HSE06 on r²SCAN geometries run on amorphous gallium zinc oxide with an atomic Ga:Zn ratio of 1:2, Zn atom (bonded to 4 O; 2.45 Å from the defect) at an O vacancy holding one H (charge +1; as H on metal; the missing O was bonded to 2 Ga and 2 Zn; nearest metals Ga at 1.7 Å, Zn at 2.5 Å, Zn at 2.7 Å, Zn at 3.4 Å and Ga at 3.6 Å) (remark: such values missed their lab check; a learned potential made the glass; includes a lasting rearrangement of the glass) finished: ⁶⁷Zn C_Q = 23.7 MHz
r²SCAN+rVV10 run on atomic O on GaN(0001) with three OH and one H₂O per four top Ga atoms, coverage 0.95 per nm² (remark: not checked against measurements; the slab has an unscreened polarization field; the surface is metastable, as it has a lower form; a bond of the surface opens) finished: electronic adsorption energy ΔE_ads, exothermic negative = -2.02 eV, ΔE_ads relative to ½ O₂(g) = 0.81 eV
HSE06 on r²SCAN geometries run on In₂O₃ in the amorphous phase, In atom (bonded to 5 O; to 6 O without the defect; 2.41 Å from the defect) at an O vacancy (charge +2; the missing O was bonded to 4 In; nearest metals In at 2.2 Å, In at 2.4 Å, In at 2.4 Å, In at 2.7 Å and In at 4.0 Å) (remark: such values missed their lab check, which had only other elements; a learned potential made the glass; the sign means little, as η is near 1) finished: ¹¹⁵In NMR quadrupolar coupling parameter C_Q = -207 MHz
HSE06-D3(BJ)//r²SCAN+rVV10 with a ωB97M-V cluster correction run on H-passivated Ge(111), reaction SnH4(g) + H* → SnH3* + H2(g) (exchange with a surface group; the two bonds swap partners) at a surface Ge atom, 1.25 nm² cell (remark: not checked against measurements; other bonds change too; the product isn't quite the equation's) finished: reaction energy ΔE, separated reactants → separated products = 0.32 eV, energy of the adsorbed products relative to the separated reactants, before desorption = 0.27 eV, product desorption energy = 0.05 eV
B2GP-PLYP-D3(BJ)//ωB97X-D3(BJ) run on gaseous Se(NH2), name: amidoselenium (remark: not checked against measurements) finished: vertical ionization potential = 8.62 eV, AIE = 8.56 eV, VEA = 0.80 eV, EA (adiabatic) = 1.30 eV, VDE (anion) = 1.58 eV
r²SCAN+rVV10 run on normal Si–Si bond in the vicinity of the Si₀.₇₅Ge₀.₂₅(001)/SiO₂ interface (Si₀.₇₅Ge₀.₂₅ at the in-plane lattice constant of Si), 1.6 Å into the Si0.75Ge0.25 from interface 1, total charge 0, reaction: Si-Si + H2 → Si-H + H-Si (remark: one path at one site in one model; the reactants have a lower arrangement; not checked against measurements) finished: initial-state energy on the reaction path, measured from the bare neutral site and isolated H₂ = 0.71 eV
HSE06 + Boltzmann transport with a constant mean free path run on C16 NiZr₂, r2SCAN structure (remark: the same calculation in r2SCAN missed its lab check; the mean Hall coefficient's sign depends on the scattering that is assumed) finished: low-field Hall coefficient R0 for H ∥ a at T = 295 K = 2.62 ×10⁻¹⁰ m³/C, ordinary Hall coefficient R0 in the low-field limit (T = 295 K, H ∥ c, negative for electrons) = -1.62 ×10⁻¹⁰ m³/C, ordinary ⟨RH⟩ (295 K, B → 0, orientation average) = 1.20 ×10⁻¹⁰ m³/C
HSE06 on r²SCAN geometries run on amorphous In-Zn oxide (In:Zn = 5:1), O atom (neighbours Zn at 2.06 Å (which has 5 O), In at 2.15 Å (5 O), In at 2.24 Å (6 O), In at 2.40 Å (5 O); 3.84 Å from the defect) at an O vacancy (charge 0; the missing O was bonded to 4 In; nearest metals In at 1.8 Å, In at 2.0 Å, In at 2.8 Å, In at 2.8 Å and In at 3.7 Å) (remark: such values missed their lab check; a learned potential made the glass; the structure isn't a minimum in HSE06; it may ionize in a larger cell; includes a lasting rearrangement of the glass) finished: oxygen-17 quadrupolar coupling C_Q = 0.60 MHz, asymmetry ηQ of the quadrupole coupling tensor = 0.85
rev-vdW-DF2//r²SCAN+rVV10 run on fluorinated wurtzite ZnO(101̄0) with 11.9 F/nm², reaction Zn* + 2 F* + NH3(g) → Zn vacancy + ZnF(NH2)(g) + HF(g) at a top Zn atom (originally bonded to 4 F and 1 O), 1.34 nm² cell (remark: r2SCAN+rVV10 missed its lab check on which materials etch; the surface is metastable, as it has a lower form) finished: overall reaction energy per removed atom = 2.63 eV
rev-vdW-DF2 run on NO on Ru(0001) with preadsorbed ethylbenzene (1.3 molecules/nm²), 1.59 nm² cell, PhEt: ethylbenzene (remark: this method missed its lab check on clean surfaces; the clean surface's cell may differ in width) finished: coverage-induced change in adsorption energy from the clean surface (positive if weaker) = -0.09 eV
r²SCAN+rVV10 run on bare Cu(111) slab, surface Cu atom (bonded to 9 Cu, and to C of the adsorbate; 0.2 Å above the adsorbate-free surface's top heavy atom; one of 2 alike) beside intact adsorbed hexafluorobutadiene, coverage 1.14 per nm² finished: smallest bonded Cu–Cu distance = 2.52 Å, upper end of the Cu–Cu bond-length range = 2.61 Å, distance from surface Cu to the bonded C atom of the adsorbate = 2.03 Å
RPBE//r²SCAN+rVV10 run on α-AlF₃(112̄0), reaction Al(CH3)* + F* + Al(CH3)3(g) → Al(CH3)2* + AlF(CH3)2(g) at a top Al atom (originally bonded to 5 F), 1.39 nm² cell (remark: not checked against measurements; a state may be metastable) finished: ligand-uptake reaction energy = 1.13 eV
transition-state theory on ωB97M-V//r²SCAN+rVV10 run on a-HfO₂ with an OH site density of 6.7 sites/nm², H2O adsorbed on a full inhibitor layer of acetylacetone (enol) (bound by Hacac + OH* → C5H7O2* + H2O; 3.3 per nm²), 1.19 nm² cell (remark: r2SCAN+rVV10 missed its lab check on layers' densities and losses; one patch of a glass that a learned potential made) finished: Arrhenius activation energy for molecular desorption (250 °C) = 0.80 eV, base-10 logarithm of the rate constant for desorption of the intact molecule in s⁻¹ at 150 °C = 6.5, base-10 logarithm of the rate constant for desorption of the intact molecule in s⁻¹ at 250 °C = 8.4, base-10 logarithm of the rate constant for desorption of the intact molecule in s⁻¹ at 350 °C = 9.6, base-10 logarithm of the rate constant for desorption of the intact molecule in s⁻¹ at 450 °C = 10.5
DFT-PBEsol run on wurtzite GaN with oxygen substituted on 6.25% of anion sites and a compensating cation-vacancy concentration of 2.08% of cation sites, stress-free, Ga47N45O3 cell (remark: not checked against measurements) finished: a lattice parameter = 3.184 Å, unit-cell edge c = 5.179 Å
ωB97M-V without VV10//ωB97X-D3(BJ) run on gaseous RhHCl, name: chlorohydridorhodium (remark: not checked against measurements) finished: electronic contribution to the mean static polarizability = 7.48 Å^3
r²SCAN+rVV10 run on t-Te, C_Te finished: distance between C and its nearest neighbor Te in the 0 charge state = 2.03 Å, off-center displacement of C (charge state 0) = 1.31 Å, distance between C and its nearest neighbor Te in the -1 charge state = 2.05 Å, off-center displacement of C (charge state -1) = 1.27 Å, distance between C and its nearest neighbor Te in the -2 charge state = 2.04 Å, off-center displacement of C (charge state -2) = 1.13 Å
DFT-r2SCAN run on Σ3 [11̄0] asymmetric tilt grain boundary with boundary planes (111̄) and (1̄1̄5) in bcc Nb (remark: not checked against measurements; the work of separation may be too high) finished: separation work = 4.59 J/m²
r²SCAN ΔSCF run on a-InGaZnO₄ (cooling rate 3 K/ps), Ga atom (neighbours O at 1.82, 1.83 and 1.89 Å; H at 1.63 Å; nearest metal Ga at 3.11 Å; 1.63 Å from the defect) at an O vacancy holding one H (charge +1; as H on metal; the missing O was bonded to 1 Ga and 3 Zn; nearest metals Ga at 1.8 Å, Zn at 1.9 Å, Zn at 2.9 Å, Zn at 3.1 Å and Ga at 3.3 Å) (remark: not checked against measurements; a learned potential made the glass; includes a lasting rearrangement of the glass; without the cell's charged background, about 0.2 eV higher per unit of positive charge) finished: Ga 2p XPS binding energy shift vs. the mean over Ga atoms in the defect-free film = -0.05 eV
DFT-HSE06 run on wurtzite AlN with Y on 8.33% of the cation sites, with the dopants confined to every second basal plane, stress-free, Al44Y4N48 cell (remark: the same calculation in r2SCAN+rVV10 missed its lab check) finished: high-frequency dielectric constant perpendicular to the c axis = 4.37, optical dielectric constant along the c-axis = 4.48
r²SCAN + spin-orbit coupling run on Ga₆PdLa (space group P4/mmm), r2SCAN structure finished: ρ₀λ product along a (constant mean free path approximation) = 14.6 ×10⁻¹⁶ Ω m², (ρ₀λ)_c, constant mean free path = 31.9 ×10⁻¹⁶ Ω m², ρ·λ (constant-MFP model, with ρ taken as 3/Tr σ) = 17.8 ×10⁻¹⁶ Ω m²
rev-vdW-DF2 run on c-CH₂CH₂CH₂CH₂CH₂CH₂CH₂CH₂/Rh(111) (remark: this method missed its lab check on binding energies) finished: adsorption Gibbs free energy ΔG_ads(T, p) at T = 200 °C and p = 10 Pa, harmonic approximation = 0.33 eV, adsorption Gibbs free energy ΔG_ads(T, p) at T = 300 °C and p = 10 Pa, harmonic approximation = 0.58 eV, adsorption Gibbs free energy ΔG_ads(T, p) at T = 400 °C and p = 10 Pa, harmonic approximation = 0.83 eV
DFT-r2SCAN run on amorphous In-Zn oxide (In:Zn = 1:1), O atom (bonded to 2 In and 2 Zn; 2.85 Å from the defect) at interstitial H (charge +1; as a hydroxyl; nearest metals Zn at 2.2 Å, Zn at 2.3 Å, In at 2.4 Å, Zn at 2.8 Å and In at 2.9 Å) (remark: not checked against measurements; a learned potential made the glass; without the cell's charged background, about 0.2 eV higher per unit of positive charge; with the core hole its sign may differ) finished: initial-state O 1s core-level shift (CLS) from the mean O binding energy in the defect-free film = 0.28 eV, initial-state O 1s core-level binding energy shift relative to the same atom in the defect-free structure = 0.18 eV
DFT-r2SCAN run on monoclinic (P21/c) ZrO2 with Gd on 6.25% of the cation sites, Ge on 3.12% of the cation sites and compensating vacancies on 1.56% of the O sites, stress-free, one quasi-random Zr29Gd2GeO63 cell (remark: not checked against measurements) finished: ΔE vs. Pca2_1 = -35.0 meV per formula unit
B2GP-PLYP-D3(BJ)//ωB97X-D3(BJ) run on gas-phase DEA reaction Si(SiH₃)Cl₂ + e⁻ → Si(SiH₃)Cl⁻ + Cl (remark: not checked against measurements) finished: thermochemical reaction threshold ΔE(0 K) = 1.97 eV